{"compound": "ruthenium (0001) bearing a complete H adlayer in the fcc positions", "system": "surface Ru atom (bonded to 2 H and 9 Ru, and to O of the adsorbate; level with the adsorbate-free surface's top heavy atom; one of 3 alike) beside reacted acetone (turned into C3H7O (with H from the slab, on Ru)), at a coverage of 0.99/nm²", "method": "PBEsol ΔSCF on r2SCAN+rVV10 geometries", "remark": "other products may be lower", "core-level Ru 3d5/2 binding energy (from the Fermi level, calibrated to one measured line) [eV]": 279.99, "core-level Ru 3d5/2 binding-energy shift (relative to the substrate's own line) [eV]": 0.00}